{"formula": "Cd2NF", "sg": "R-3m", "case": "(11-20) surface plane, 3.5 Å film", "xc": "LDA", "work function [eV]": 4.65}
{"formula": "Bi3SbS3Te3", "sg": "Pm", "xc": "HSE06@PBE", "computed smallest direct gap [eV]": 0.473}